First-principles data

crystal & space group & functional & remark & excess enthalpy over a mechanical mixture of P$\bar{3}$m1 Sr$_5$Nb$_4$O$_{15}$ and P$\bar{3}$m1 Sr$_5$V$_4$O$_{15}$ [meV atom⁻¹] \\
\hline
trigonal Sr$_5$Nb$_3$VO$_{15}$ & P3m1, No. 156 & hybrid DFT (HSE06) & doubtful: the cell and its end members may not have kept one structure & -9.93 \\